DFT results

formula & system & method & remark & oxygen-17 quadrupolar coupling C_Q [MHz] \\
\hline
amorphous InGaZnO4 (cooled at 270 K/ps) & O atom (bonded to 2 In and 1 Zn; to 2 In and 2 Zn without the defect; 2.90 Å from the defect) at an O vacancy (charge +2; the missing O was bonded to 1 In, 1 Ga and 1 Zn; nearest metals Zn at 1.7 Å, In at 2.1 Å, Ga at 2.9 Å, Zn at 3.2 Å and Zn at 3.5 Å) & LAK on r²SCAN geometries & such values missed their lab check; a learned potential made the glass; includes a lasting rearrangement of the glass & 4.87 \\